Relaxed structures from a DFT study of these cases:
- B on C's site with added H near the interface of SiO2 on the polar faces of 4H-SiC
- B on C's site near the interface of SiO2 on the polar faces of 4H-SiC

They can include metastable forms and reference structures, such as a clean host or a free molecule. Learned potentials proposed many of the starting structures, and made any amorphous part.

A periodic cell (BC90H9O63Si120), relaxed in r2SCAN:
283
Lattice="11.0972 0 0 -0.4268 11.089 0 -0.8096 0.6209 25.9901" pbc="T T T"
C 4.059 4.631 0.492
C 4.928 1.63 0.631
C 3.169 7.619 0.612
C 10.846 0.106 0.745
C 7.957 1.036 0.719
C 1.883 2.378 0.742
C 0.97 5.297 0.714
C 6.158 6.856 0.683
C 8.274 9.02 0.685
C 2.313 10.554 0.739
C 10.011 3.047 0.77
C 7.031 3.886 0.761
C 9.181 6.061 0.802
C 0.178 8.282 0.784
C 5.301 9.81 0.765
Si 3.623 2.895 1.218
Si 2.752 5.848 1.157
Si 6.593 2.171 1.329
Si 5.737 5.125 1.28
Si 7.852 7.315 1.338
Si 4.877 8.078 1.314
Si 1.89 8.812 1.322
Si 7.031 10.314 1.251
Si 4.03 11.037 1.343
Si 1.454 0.656 1.359
Si 0.603 3.574 1.369
Si 8.735 4.312 1.377
Si -0.228 6.58 1.421
Si 9.98 9.493 1.36
Si 9.629 1.36 1.478
C 3.617 2.896 3.144
C 2.748 5.838 3.115
C 1.462 0.664 3.239
C 6.591 2.148 3.215
C 0.616 3.606 3.249
C 5.727 5.105 3.183
C 7.874 7.313 3.222
C 4.88 8.062 3.196
C 1.898 8.798 3.209
C 9.998 9.516 3.243
C 7.035 10.305 3.171
C 4.031 11.029 3.223
C 9.597 1.385 3.314
C 8.733 4.351 3.251
C -0.225 6.566 3.276
Si 6.173 0.425 3.836
Si 3.178 1.178 3.832
Si 5.306 3.38 3.83
Si 2.339 4.121 3.811
Si 7.436 5.589 3.844
Si 4.448 6.334 3.812
Si 1.493 7.067 3.839
Si 6.59 8.566 3.821
Si 3.602 9.29 3.836
Si 0.205 1.893 3.905
Si 8.293 2.627 3.878
Si 10.442 4.839 3.88
Si 9.58 7.8 3.876
Si 0.617 10.022 3.863
Si 8.726 10.747 3.882
C 6.176 0.412 5.721
C 3.174 1.174 5.727
C 5.309 3.373 5.735
C 2.342 4.121 5.728
C 7.44 5.592 5.739
C 4.455 6.335 5.72
C 1.488 7.068 5.738
C 6.591 8.562 5.726
C 3.6 9.271 5.72
C 0.193 1.899 5.78
C 8.289 2.628 5.762
C 10.438 4.846 5.761
C 9.584 7.805 5.762
C 0.621 10.028 5.761
C 8.728 10.754 5.765
Si 4.029 10.998 6.32
Si 1.475 0.673 6.383
Si 9.573 1.396 6.378
Si 6.576 2.127 6.375
Si 3.611 2.883 6.383
Si 0.637 3.628 6.375
Si 8.724 4.356 6.368
Si 5.728 5.102 6.356
Si 2.761 5.842 6.375
Si -0.22 6.574 6.365
Si 7.865 7.323 6.357
Si 4.887 8.059 6.361
Si 1.903 8.794 6.379
Si 10.012 9.53 6.39
Si 7.019 10.277 6.375
C 8.729 4.358 8.248
C 5.729 5.1 8.243
C -0.22 6.576 8.244
C 7.867 7.329 8.237
C 1.421 0.705 8.278
C 9.562 1.403 8.255
C 6.577 2.13 8.266
C 3.608 2.896 8.291
C 0.64 3.638 8.257
C 2.759 5.852 8.278
C 4.912 8.043 8.265
C 1.88 8.792 8.278
C 10.022 9.536 8.279
C 7.076 10.281 8.274
B 4.032 11.015 8.275
Si 6.995 3.854 8.842
Si 9.161 6.109 8.83
H 3.771 9.969 8.772
Si 7.872 0.93 8.922
Si 1.903 2.418 8.93
Si 10.037 3.114 8.853
Si 4.03 4.615 8.92
Si 1.051 5.353 8.912
Si 6.173 6.81 8.89
Si 3.19 7.571 8.92
Si 0.189 8.288 8.902
Si 8.324 9.037 8.905
Si 5.445 9.734 8.946
Si 2.185 10.548 8.938
Si -0.696 11.278 8.911
Si 4.883 1.683 9.006
C 10.05 3.101 10.718
C 6.985 3.852 10.698
C 9.161 6.121 10.682
C 7.874 0.928 10.838
C 1.905 2.417 10.841
C 4.035 4.619 10.832
C 1.051 5.35 10.825
C 6.168 6.829 10.792
C 3.194 7.581 10.829
C 0.19 8.298 10.797
C 8.3 9.047 10.804
C 5.331 9.782 10.844
C 2.301 10.535 10.821
C -0.676 11.281 10.806
C 4.882 1.676 10.919
Si 8.731 4.359 11.117
Si 1.459 0.688 11.433
Si 5.77 5.095 11.403
Si -0.26 6.565 11.409
Si 7.883 7.301 11.4
Si 1.889 8.805 11.434
Si 10.014 9.547 11.41
Si 9.583 1.434 11.467
Si 6.609 2.175 11.48
Si 3.596 2.916 11.526
Si 0.602 3.63 11.467
Si 2.763 5.854 11.465
Si 4.907 8.061 11.478
Si 7.032 10.284 11.465
Si 4.02 11.006 11.478
C 8.737 4.343 12.843
C 1.471 0.687 13.287
C 5.813 5.084 13.286
C -0.287 6.54 13.312
C 7.9 7.276 13.299
C 1.875 8.801 13.309
C 10.016 9.565 13.281
C 9.584 1.46 13.449
C 6.623 2.183 13.411
C 0.563 3.634 13.424
C 2.781 5.866 13.374
C 4.919 8.058 13.421
C 7.025 10.285 13.35
C 4.017 10.982 13.406
C 3.578 2.93 13.486
Si 7.635 5.444 13.817
Si 8.356 2.886 13.907
Si 10.194 4.801 13.869
Si 4.552 6.303 13.941
Si 1.418 7.079 13.913
Si 9.595 7.821 13.865
Si 0.616 10.052 13.905
Si 6.166 0.431 13.98
Si 3.162 1.152 13.977
Si 0.224 1.884 14.014
Si 5.346 3.418 13.985
Si 6.662 8.531 13.982
Si 3.554 9.22 14.045
Si 8.731 10.785 13.952
Si 2.243 4.204 14.061
C 8.721 4.418 15.169
H 1.255 7.152 15.36
O 9.538 7.954 15.498
O 6.042 0.427 15.596
O 2.96 1.027 15.61
O 5.509 3.63 15.618
O 4.785 6.168 15.572
O 6.989 8.57 15.616
O 0.667 10.22 15.552
O 8.737 10.527 15.585
O 0.432 1.671 15.676
O 1.985 4.49 15.677
O 3.323 8.946 15.664
Si 1.532 0.553 16.24
Si 8.487 9.015 16.151
H 8.702 4.462 16.255
Si 5.18 4.92 16.542
H 10.399 1.758 17.108
Si 2.391 5.138 17.116
O 2.436 6.754 17.113
Si 3.077 8.249 17.124
Si 6.215 0.748 17.155
O 7.443 1.785 17.312
O 3.872 4.573 17.428
O 6.269 5.289 17.672
O 8.753 8.966 17.719
O 4.88 1.456 17.758
O 4.542 8.177 17.792
O 1.224 11.513 17.841
O 6.079 10.408 17.878
O 10.007 1.531 17.963
O 2.092 9.113 18.077
O 1.49 4.582 18.34
Si 8.596 2.155 18.386
O 8.713 3.778 18.518
Si 5.574 9.067 18.645
O 8.944 6.484 18.701
Si 8.386 7.989 18.95
Si 1.474 10.33 18.95
O 6.774 8.067 19.058
Si 4.552 2.216 19.157
O 2.989 2.602 19.287
Si 5.879 5.042 19.269
O 5.486 3.485 19.424
Si 8.698 5.079 19.486
O 0.055 10.017 19.647
Si 1.877 3.701 19.661
H 4.829 5.935 19.746
O 8.142 1.454 19.775
O 4.839 9.553 19.985
O 7.227 5.233 20.147
O 0.524 2.991 20.203
O 2.495 10.672 20.183
O 4.963 1.163 20.304
O 9.043 8.586 20.287
O 9.803 4.872 20.64
Si 4.05 10.764 20.68
Si 10.086 9.697 20.818
O 2.43 4.652 20.882
Si 8.658 1.17 21.274
Si -0.522 3.604 21.295
O 9.246 10.992 21.305
O 9.51 2.481 21.723
O 1.045 6.704 21.745
O -0.231 9.036 22.076
O 7.343 0.931 22.209
Si 1.644 5.254 22.174
O 4.515 10.661 22.229
O 0.403 4.224 22.497
Si 0.189 7.642 22.751
Si 5.618 11.522 23.067
O 9.959 6.801 23.193
O 2.525 5.522 23.505
O 5.218 1.573 23.826
O 1.138 7.915 24.041
O 8.832 4.459 24.085
O 4.094 3.699 24.207
O 2.616 1.579 24.35
O 9.766 2.031 24.304
O 5.08 5.984 24.297
O 3.935 8.176 24.255
O 6.675 8.243 24.261
O 2.386 10.111 24.319
O 8.705 10.373 24.316
O 6.158 10.652 24.304
O -0.004 11.232 24.316
Si 9.587 5.877 24.46
Si 3.675 5.177 24.597
Si 4.067 2.204 24.738
Si 5.321 7.508 24.805
Si 2.44 8.556 24.754
Si 7.315 9.665 24.823
Si 1.496 11.314 24.887
Si 9.629 11.622 24.871
Si 8.798 3.12 25.032
O 7.445 2.138 25.31
O -0.096 5.664 25.273
O 8.542 6.76 25.343
H 0.99 3.012 25.637
H 6.255 4.499 25.656
H -0.655 8.853 25.679
H 4.458 10.441 25.663

A periodic cell (BC90H9O63Si120), relaxed in r2SCAN:
283
Lattice="11.0972 0 0 -0.4268 11.089 0 -0.8096 0.6209 25.9901" pbc="T T T"
C 4.061 4.627 0.488
C 4.93 1.627 0.63
C 3.17 7.615 0.611
C 10.848 0.101 0.747
C 7.961 1.031 0.719
C 1.885 2.373 0.743
C 0.97 5.291 0.711
C 6.16 6.853 0.681
C 8.277 9.016 0.685
C 2.316 10.551 0.739
C 10.013 3.041 0.771
C 7.035 3.88 0.755
C 9.183 6.056 0.801
C 0.18 8.278 0.784
C 5.303 9.806 0.764
Si 3.625 2.891 1.217
Si 2.751 5.843 1.151
Si 7.034 10.31 1.25
Si 6.596 2.167 1.328
Si 5.741 5.119 1.273
Si 7.854 7.311 1.336
Si 4.879 8.075 1.311
Si 1.892 8.809 1.322
Si 4.033 11.034 1.343
Si 1.457 0.651 1.361
Si 0.604 3.569 1.369
Si 8.737 4.307 1.376
Si -0.226 6.576 1.42
Si 9.982 9.49 1.363
Si 9.632 1.355 1.481
C 3.62 2.892 3.144
C 2.744 5.831 3.104
C 1.465 0.659 3.24
C 6.596 2.145 3.214
C 0.616 3.599 3.248
C 8.735 4.348 3.25
C 5.731 5.098 3.174
C 7.876 7.31 3.221
C 4.879 8.057 3.195
C 1.9 8.795 3.209
C 10 9.512 3.247
C 7.037 10.301 3.17
C 4.035 11.028 3.221
C 9.6 1.379 3.317
C -0.224 6.563 3.275
Si 6.178 0.423 3.836
Si 3.18 1.173 3.836
Si 5.309 3.375 3.828
Si 2.338 4.114 3.807
Si 7.437 5.585 3.841
Si 4.444 6.319 3.788
Si 1.495 7.063 3.836
Si 6.593 8.564 3.814
Si 3.602 9.294 3.834
Si 0.209 1.885 3.909
Si 8.297 2.624 3.879
Si 10.444 4.835 3.88
Si 9.582 7.796 3.877
Si 0.62 10.019 3.867
Si 8.726 10.742 3.887
C 6.188 0.417 5.718
C 3.178 1.171 5.728
C 5.313 3.37 5.735
C 2.338 4.113 5.722
C 7.44 5.591 5.738
C 4.444 6.304 5.689
C 1.489 7.064 5.736
C 6.588 8.556 5.724
C 3.606 9.277 5.719
C 0.199 1.887 5.786
C 8.298 2.629 5.761
C 10.441 4.843 5.761
C 9.584 7.803 5.763
C 0.625 10.023 5.766
C 8.724 10.746 5.773
Si 5.729 5.098 6.35
Si 4.875 8.016 6.274
Si 1.488 0.663 6.403
Si 9.578 1.392 6.38
Si 6.588 2.131 6.375
Si 3.611 2.881 6.381
Si 0.636 3.618 6.375
Si 8.728 4.357 6.368
Si 2.75 5.828 6.367
Si -0.219 6.571 6.367
Si 7.866 7.324 6.355
Si 1.908 8.789 6.383
Si 10.015 9.528 6.396
Si 7.009 10.278 6.384
Si 4.047 11.023 6.351
H 4.452 9.042 8.098
C 8.732 4.371 8.249
C 5.719 5.136 8.242
C -0.224 6.579 8.247
C 7.859 7.348 8.238
C 4.822 7.975 8.199
C 1.458 0.674 8.296
C 9.579 1.402 8.258
C 6.599 2.161 8.263
C 3.606 2.914 8.285
C 0.638 3.623 8.258
C 2.733 5.824 8.274
C 1.887 8.776 8.282
C 10.023 9.537 8.284
C 7.072 10.29 8.293
B 4.043 11.021 8.29
Si 6.997 3.88 8.84
Si 9.159 6.119 8.832
Si 7.89 0.956 8.924
Si 1.912 2.399 8.927
Si 10.037 3.115 8.855
Si 4.022 4.617 8.92
Si 1.034 5.336 8.912
Si 6.177 6.846 8.896
Si 3.122 7.521 8.929
Si 0.193 8.295 8.906
Si 8.326 9.052 8.917
Si 2.307 10.518 8.944
Si -0.666 11.276 8.914
Si 4.888 1.693 8.957
Si 5.432 9.989 9.065
C 10.049 3.105 10.72
C 6.984 3.865 10.696
C 9.158 6.13 10.684
C 7.877 0.937 10.843
C 1.908 2.416 10.842
C 4.034 4.623 10.832
C 1.047 5.35 10.828
C 6.163 6.847 10.787
C 3.189 7.576 10.831
C 0.191 8.3 10.802
C 8.303 9.056 10.815
C 2.309 10.526 10.844
C -0.672 11.284 10.812
C 4.882 1.681 10.904
C 5.335 9.794 10.898
Si 8.73 4.365 11.118
Si 1.467 0.684 11.434
Si 5.766 5.103 11.4
Si -0.26 6.569 11.411
Si 7.883 7.311 11.405
Si 1.889 8.808 11.444
Si 10.02 9.553 11.416
Si 9.589 1.438 11.47
Si 6.603 2.182 11.475
Si 3.599 2.916 11.52
Si 0.603 3.628 11.469
Si 2.759 5.85 11.472
Si 4.9 8.063 11.485
Si 7.049 10.295 11.491
Si 4.007 11.024 11.501
C 8.737 4.348 12.844
C 1.473 0.691 13.293
C 5.813 5.093 13.284
C -0.288 6.544 13.315
C 7.898 7.282 13.302
C 1.875 8.801 13.319
C 10.018 9.57 13.289
C 6.622 2.19 13.409
C 0.563 3.637 13.427
C 2.779 5.868 13.378
C 4.917 8.064 13.425
C 7.029 10.294 13.367
C 4.017 10.993 13.425
C 9.585 1.465 13.454
C 3.579 2.935 13.486
Si 7.635 5.449 13.818
Si 8.355 2.891 13.908
Si 10.193 4.804 13.871
Si 4.55 6.307 13.944
Si 1.416 7.08 13.921
Si 9.595 7.826 13.87
Si 0.619 10.056 13.912
Si 6.167 0.441 13.989
Si 3.161 1.161 13.988
Si 0.225 1.887 14.018
Si 5.346 3.425 13.983
Si 6.662 8.536 13.99
Si 8.737 10.791 13.964
Si 2.243 4.205 14.064
Si 3.553 9.227 14.054
C 8.719 4.422 15.17
H 1.252 7.144 15.368
O 9.536 7.955 15.502
O 6.05 0.437 15.604
O 2.957 1.042 15.621
O 5.511 3.637 15.616
O 4.787 6.172 15.574
O 6.989 8.574 15.623
O 0.672 10.225 15.559
O 8.743 10.53 15.596
O 0.428 1.674 15.682
O 1.987 4.491 15.68
O 3.326 8.95 15.672
Si 1.531 0.559 16.248
Si 8.488 9.018 16.158
H 8.699 4.465 16.256
Si 5.181 4.923 16.544
H 10.4 1.759 17.111
Si 2.393 5.139 17.118
O 2.438 6.756 17.118
Si 3.079 8.251 17.131
Si 6.219 0.753 17.165
O 7.444 1.792 17.322
O 3.874 4.575 17.43
O 6.27 5.291 17.675
O 8.755 8.967 17.726
O 1.65 0.427 17.848
O 4.882 1.458 17.766
O 4.544 8.18 17.798
O 6.082 10.411 17.883
O 10.01 1.533 17.968
O 2.093 9.115 18.084
O 1.492 4.583 18.341
Si 8.599 2.159 18.393
O 8.717 3.781 18.525
O 8.946 6.487 18.708
Si 5.576 9.071 18.65
Si 8.387 7.991 18.957
Si 1.475 10.332 18.957
O 6.775 8.07 19.064
Si 4.553 2.22 19.163
O 2.989 2.604 19.289
Si 5.88 5.045 19.271
O 5.486 3.489 19.429
Si 8.7 5.082 19.493
Si 1.877 3.703 19.663
H 4.83 5.94 19.746
O 0.056 10.017 19.653
O 8.145 1.457 19.78
O 4.84 9.558 19.989
O 0.523 2.996 20.205
O 7.227 5.236 20.151
O 2.495 10.675 20.189
O 4.962 1.168 20.312
O 9.042 8.589 20.294
O 9.803 4.875 20.648
Si 4.05 10.768 20.686
Si 10.087 9.699 20.824
O 2.431 4.654 20.883
Si 8.661 1.172 21.28
Si -0.521 3.606 21.3
O 9.25 10.996 21.31
O 9.512 2.483 21.728
O 1.045 6.704 21.746
O -0.231 9.036 22.081
O 7.346 0.931 22.213
Si 1.646 5.256 22.175
O 4.516 10.663 22.234
O 0.406 4.225 22.501
Si 0.189 7.641 22.753
Si 5.622 11.521 23.071
O 9.959 6.798 23.193
O 2.529 5.525 23.504
O 5.223 1.573 23.83
O 1.137 7.911 24.043
O 8.831 4.454 24.086
O 4.091 3.696 24.203
O 2.619 1.574 24.349
O 9.771 2.027 24.306
O 5.083 5.98 24.296
O 3.936 8.172 24.254
O 6.677 8.241 24.259
O 2.388 10.107 24.318
O 8.708 10.369 24.316
O 6.161 10.649 24.306
O -0.002 11.228 24.317
Si 9.586 5.872 24.459
Si 3.677 5.174 24.595
Si 4.068 2.202 24.738
Si 5.323 7.505 24.803
Si 2.442 8.553 24.753
Si 7.318 9.662 24.823
Si 1.498 11.31 24.887
Si 9.632 11.619 24.873
Si 8.8 3.116 25.033
O 7.45 2.131 25.311
O -0.098 5.657 25.271
O 8.543 6.757 25.341
H 0.992 3.007 25.638
H 6.263 4.491 25.651
H -0.655 8.852 25.679
H 4.46 10.438 25.661

A periodic cell (BC90H9O63Si120), relaxed in r2SCAN:
283
Lattice="11.0972 0 0 -0.4268 11.089 0 -0.8096 0.6209 25.9901" pbc="T T T"
C 4.06 4.639 0.491
C 4.93 1.636 0.635
C 3.17 7.628 0.622
C 10.848 0.111 0.749
C 7.96 1.042 0.72
C 1.884 2.383 0.744
C 0.97 5.302 0.716
C 6.156 6.866 0.693
C 8.277 9.026 0.689
C 2.317 10.561 0.749
C 10.012 3.052 0.772
C 7.034 3.894 0.757
C 9.183 6.068 0.801
C 0.186 8.291 0.798
C 5.303 9.816 0.775
Si 3.624 2.904 1.215
Si 2.752 5.854 1.158
Si 6.597 2.181 1.325
Si 5.738 5.131 1.28
Si 7.854 7.322 1.342
Si 4.875 8.087 1.327
Si 1.898 8.82 1.338
Si 7.036 10.32 1.254
Si 4.033 11.045 1.348
Si 1.455 0.662 1.363
Si 0.604 3.579 1.371
Si 8.737 4.319 1.375
Si -0.227 6.585 1.423
Si 9.983 9.5 1.367
Si 9.632 1.365 1.481
C 3.619 2.908 3.14
C 2.749 5.844 3.114
C 1.464 0.669 3.243
C 6.598 2.16 3.21
C 0.617 3.608 3.25
C 8.735 4.358 3.248
C 5.729 5.112 3.181
C 7.875 7.319 3.225
C 4.874 8.076 3.221
C 1.91 8.809 3.236
C 10.001 9.52 3.249
C 7.038 10.31 3.175
C 4.036 11.045 3.236
C 9.601 1.387 3.317
C -0.224 6.571 3.276
Si 6.187 0.441 3.826
Si 3.175 1.197 3.822
Si 5.31 3.388 3.828
Si 2.336 4.128 3.81
Si 7.438 5.594 3.847
Si 4.447 6.333 3.814
Si 1.492 7.066 3.842
Si 6.595 8.571 3.83
Si 0.207 1.896 3.912
Si 8.301 2.636 3.877
Si 10.443 4.843 3.883
Si 9.581 7.803 3.882
Si 3.61 9.321 3.851
Si 0.616 10.029 3.873
Si 8.728 10.751 3.891
C 6.211 0.437 5.706
C 3.159 1.212 5.711
C 5.315 3.371 5.733
C 2.332 4.129 5.722
C 7.442 5.592 5.74
C 4.454 6.301 5.716
C 1.47 7.041 5.735
C 6.589 8.559 5.731
C 0.199 1.891 5.786
C 8.307 2.636 5.757
C 10.437 4.84 5.761
C 9.584 7.803 5.765
C 3.576 9.179 5.757
C 0.62 10.025 5.767
C 8.721 10.75 5.771
Si 4.529 0.202 6.392
Si 1.475 0.666 6.413
Si 9.578 1.392 6.389
Si 6.611 2.159 6.383
Si 3.603 2.925 6.391
Si 0.633 3.622 6.383
Si 8.729 4.36 6.376
Si 5.737 5.091 6.365
Si 2.754 5.835 6.387
Si -0.233 6.56 6.375
Si 7.869 7.321 6.368
Si 4.918 7.982 6.376
Si 1.836 8.741 6.395
Si 10.004 9.529 6.404
Si 7.018 10.27 6.406
H 3.712 9.718 6.75
C 5.731 5.101 8.246
C -0.221 6.573 8.249
C 7.865 7.327 8.242
C 1.445 0.679 8.293
C 9.566 1.393 8.258
C 6.6 2.147 8.26
C 3.603 2.918 8.285
C 0.64 3.628 8.259
C 8.735 4.361 8.25
C 2.753 5.848 8.28
C 4.897 8.027 8.263
C 1.881 8.773 8.277
C 10.017 9.53 8.284
C 7.045 10.269 8.288
B 4.034 11.023 8.277
Si 7.003 3.859 8.848
Si 9.162 6.109 8.837
Si 7.867 0.916 8.922
Si 1.908 2.401 8.929
Si 10.036 3.105 8.857
Si 4.029 4.62 8.925
Si 1.049 5.345 8.917
Si 6.169 6.815 8.899
Si 3.186 7.567 8.921
Si 0.19 8.288 8.912
Si 8.308 9.041 8.911
Si 5.337 9.763 8.932
Si 2.294 10.521 8.925
Si -0.679 11.269 8.914
Si 4.888 1.687 8.959
C 10.049 3.094 10.719
C 6.986 3.849 10.7
C 9.161 6.117 10.686
C 7.872 0.92 10.835
C 1.907 2.408 10.838
C 4.036 4.614 10.833
C 1.05 5.342 10.827
C 6.167 6.824 10.796
C 3.191 7.57 10.829
C 0.189 8.291 10.802
C 8.297 9.042 10.807
C 5.319 9.77 10.848
C 2.307 10.518 10.825
C -0.675 11.274 10.807
C 4.882 1.668 10.896
Si 8.731 4.353 11.12
Si 1.467 0.672 11.424
Si 5.77 5.09 11.405
Si -0.26 6.559 11.412
Si 7.881 7.298 11.404
Si 1.891 8.799 11.436
Si 10.012 9.541 11.411
Si 9.581 1.424 11.464
Si 6.604 2.166 11.47
Si 3.6 2.905 11.516
Si 0.603 3.619 11.467
Si 2.763 5.847 11.467
Si 4.903 8.058 11.48
Si 7.019 10.274 11.457
Si 4.019 10.997 11.472
C 8.738 4.337 12.844
C 1.472 0.678 13.283
C 5.813 5.078 13.288
C -0.287 6.533 13.315
C 7.899 7.27 13.302
C 1.874 8.792 13.312
C 10.015 9.558 13.282
C 7.022 10.279 13.347
C 9.582 1.452 13.446
C 6.621 2.176 13.405
C 0.563 3.626 13.423
C 2.78 5.858 13.374
C 4.917 8.05 13.425
C 4.017 10.979 13.407
C 3.579 2.922 13.48
Si 7.635 5.437 13.818
Si 8.354 2.878 13.903
Si 10.194 4.792 13.871
Si 4.551 6.296 13.942
Si 1.418 7.071 13.916
Si 9.594 7.815 13.867
Si 0.616 10.045 13.904
Si 8.728 10.778 13.948
Si 6.164 0.425 13.977
Si 3.162 1.145 13.974
Si 0.224 1.874 14.009
Si 5.345 3.41 13.981
Si 6.66 8.526 13.983
Si 3.554 9.216 14.045
Si 2.245 4.194 14.058
C 8.719 4.408 15.169
H 1.255 7.14 15.364
O 9.537 7.949 15.5
O 6.047 0.427 15.595
O 2.959 1.026 15.608
O 5.507 3.62 15.615
O 4.783 6.159 15.574
O 6.987 8.566 15.618
O 0.669 10.214 15.552
O 8.735 10.524 15.583
O 0.428 1.663 15.674
O 1.99 4.48 15.677
O 3.325 8.942 15.666
Si 8.486 9.012 16.15
Si 1.532 0.548 16.236
H 8.7 4.45 16.255
Si 5.18 4.909 16.54
H 10.397 1.746 17.102
Si 2.395 5.13 17.114
O 2.439 6.747 17.116
Si 3.078 8.243 17.124
Si 6.215 0.746 17.154
O 7.441 1.785 17.317
O 3.875 4.564 17.431
O 6.271 5.28 17.67
O 8.754 8.966 17.719
O 4.88 1.453 17.76
O 4.542 8.174 17.797
O 1.226 11.509 17.839
O 6.078 10.406 17.88
O 10.008 1.528 17.962
O 2.092 9.106 18.079
O 1.493 4.576 18.339
Si 8.598 2.154 18.385
O 8.718 3.776 18.521
Si 5.576 9.065 18.645
O 8.947 6.484 18.704
Si 8.389 7.99 18.949
Si 1.477 10.327 18.948
O 6.777 8.066 19.059
Si 4.554 2.213 19.158
O 2.991 2.597 19.294
Si 5.88 5.038 19.266
O 5.487 3.482 19.429
Si 8.699 5.079 19.486
O 0.059 10.019 19.649
Si 1.878 3.699 19.661
H 4.83 5.933 19.741
O 8.146 1.456 19.777
O 4.846 9.55 19.99
O 7.228 5.232 20.146
O 0.525 2.992 20.207
O 2.499 10.669 20.182
O 4.966 1.161 20.306
O 9.046 8.587 20.287
O 9.802 4.873 20.643
Si 4.053 10.761 20.679
Si 10.088 9.699 20.817
O 2.43 4.653 20.882
Si 8.661 1.171 21.276
Si -0.521 3.605 21.296
O 9.249 10.993 21.309
O 9.512 2.482 21.729
O 1.051 6.709 21.75
O -0.229 9.04 22.078
O 7.346 0.931 22.213
Si 1.645 5.256 22.173
O 4.515 10.662 22.232
O 0.403 4.228 22.499
Si 0.193 7.648 22.752
Si 5.619 11.523 23.066
O 9.964 6.805 23.195
O 2.528 5.522 23.505
O 5.218 1.573 23.828
O 1.138 7.921 24.047
O 8.832 4.465 24.09
O 4.104 3.705 24.215
O 9.772 2.037 24.309
O 5.082 5.993 24.304
O 3.934 8.183 24.263
O 6.676 8.248 24.27
O 2.39 10.119 24.328
O 8.707 10.378 24.321
O 6.158 10.656 24.308
O -0.001 11.235 24.325
O 2.617 1.587 24.358
Si 9.59 5.882 24.46
Si 3.678 5.182 24.597
Si 4.071 2.208 24.74
Si 5.32 7.517 24.812
Si 2.44 8.564 24.76
Si 7.317 9.672 24.826
Si 1.498 11.32 24.894
Si 9.631 11.628 24.875
Si 8.801 3.126 25.033
O 7.449 2.141 25.311
O -0.094 5.666 25.276
O 8.55 6.771 25.343
H 0.989 3.016 25.639
H 6.258 4.509 25.652
H -0.635 8.867 25.692
H 4.457 10.444 25.673
